Calculated properties

a-InGaZnO4 (cooling rate 270 K/ps), O atom (neighbours Ga at 1.78 Å (which has 4 O), Zn at 1.89 Å (4 O), Zn at 1.96 Å (6 O); 3.32 Å from the defect) at an O vacancy (charge +2; the missing O was bonded to 1 Ga and 2 Zn; nearest metals Ga at 2.0 Å, Ga at 3.0 Å, Zn at 3.0 Å, Zn at 3.0 Å and Ga at 3.1 Å) | r²SCAN (remark: such values missed their lab check; a learned potential made the glass; includes a lasting rearrangement of the glass) | quadrupole coupling C_Q of ¹⁷O 5.66 MHz | field-gradient asymmetry η 0.24
adsorbed H2O on a dried amorphous SiO2 surface having strained, exposed Si atoms and 1.4 free OH groups per nm², associative (non-dissociative) adsorption at 0.69 nm⁻² | RPBE-D3//r²SCAN+rVV10 (remark: the same calculation in r2SCAN+rVV10 missed its lab check; one small patch, and a learned potential made the glass; the surface is metastable, as it has a lower form; at best metastable, as a reacted form is lower in r2SCAN+rVV10) | adsorption energy (negative if bound) -0.73 eV